We ran HSE06 ΔSCF on r2SCAN geometries on the nearest metal to an H on metal at an O vacancy holding one H (charge -1; with two electrons trapped on metals) in amorphous InGaZnO4 of low density (5.53 g/cm³) (remark: not checked against measurements; a learned potential made the glass; without the cell's charged background, about 0.2 eV higher per unit of positive charge; some sites may ionize in a larger cell; some sites aren't minima in HSE06; some sites include a lasting rearrangement of the glass; most sites are probably less stable than at charge +1) and found that its avg. ΔBE(Ga 2p) (14 Ga sites, vs. mean Ga BE of the defect-free film) is -0.04 eV, its Ga 2p XPS binding-energy shift from the element's average in the defect-free film (lowest of 14 sites occupied by Ga) is -0.47 eV and its highest gallium 2p binding-energy shift among the 14 sites occupied by gallium, with that element's mean in the defect-free film taken as zero is 0.89 eV.